Calculated properties

C10H2F4O2S (P-1), at 2 GPa by HSE06+D3(BJ) (remark: without LO-TO splitting) -> highest optical phonon frequency at Γ 3325 1/cm